[DFT (r2SCAN)] monoclinic RuCa3C4 in C2/m: shear modulus = 30.4 GPa, modulus of elasticity = 80.3 GPa, Poisson's ratio = 0.32, density = 3.52 g cm⁻³, bulk modulus −V(∂P/∂V) = 72.5 GPa, universal anisotropy index A^U = 5.4